Simulation summary

Formula & Symmetry & System & Theory & Result & measured \\
\hline
CaBa2B2Se6 & C2/m & - & HSE06 & lattice constant a 12.03 angstrom; unit-cell edge length b 6.884 angstrom; c-axis lattice parameter 8.416 angstrom; crystal density 4.401 g/cc; average nearest-neighbour interatomic distance 2.293 angstrom; lattice parameter β (conventional cell) 118.7 ° & - \\
MnTe2 & Cmce & -1.6% (001) biaxial strain & rev-vdW-DF2 & lattice constant a 3.721 angstrom; unit-cell edge length b 6.342 angstrom; c-axis lattice parameter 12.88 angstrom; crystal density 6.779 g/cc; average nearest-neighbour interatomic distance 2.643 angstrom; minimum distance from Mn to its nearest neighbors 2.643 angstrom & unstrained MnTe2 (Pa-3): density = 6.15 g/cm³ (from lattice constant) \\
ordered Mg0.5Zn0.25Hg0.25Se & Cm & uniaxial strain ε = -2% along [100] & HSE06 & lattice constant a 13.69 angstrom; unit-cell edge length b 4.218 angstrom; c-axis lattice parameter 7.310 angstrom; crystal density 5.031 g/cc; average nearest-neighbour interatomic distance 2.526 angstrom; minimum distance from Se to its nearest neighbors 2.456 angstrom & - \\
RuCaBa2Se6 & I4/m & +1.2% (001) biaxial strain & r²SCAN & lattice constant a 6.849 angstrom; c-axis lattice parameter 12.01 angstrom; crystal density 5.245 g/cc; average nearest-neighbour interatomic distance 2.750 angstrom; minimum distance from Ca to its nearest neighbors 2.861 angstrom; longest Ca–X distance (X = first-shell neighbor) 2.861 angstrom & - \\
ordered Rb1.5K0.5ZnPb & Pm & -2.25% (001) biaxial strain & r²SCAN & lattice constant a 6.751 angstrom; unit-cell edge length b 6.537 angstrom; c-axis lattice parameter 7.394 angstrom; crystal density 4.475 g/cc; average nearest-neighbour interatomic distance 3.225 angstrom; minimum distance from Zn to its nearest neighbors 2.654 angstrom & - \\
ordered In0.75Al0.25P & R-3m & pressurized to 6 GPa & r²SCAN & lattice constant a 3.733 angstrom; c-axis lattice parameter 36.67 angstrom; crystal density 5.575 g/cc; average nearest-neighbour interatomic distance 2.617 angstrom; mean distance d_avg of the 6 nearest atoms from the Al site 2.523 angstrom & - \\
Sn3ZrS5Te3 & P3m1 & - & r2SCAN+D3(BJ) & lattice constant a 3.802 angstrom; c-axis lattice parameter 25.20 angstrom; crystal density 5.213 g/cc; average nearest-neighbour interatomic distance 2.675 angstrom; minimum distance from Zr to its nearest neighbors 2.552 angstrom; longest Zr–X distance (X = first-shell neighbor) 2.552 angstrom & - \\
CuPtWNb & Pmm2 & pressurized to 8 GPa & r²SCAN & lattice constant a 2.704 angstrom; unit-cell edge length b 4.435 angstrom; c-axis lattice parameter 4.867 angstrom; crystal density 15.23 g/cc; average nearest-neighbour interatomic distance 2.700 angstrom; minimum distance from Cu to its nearest neighbors 2.696 angstrom & - \\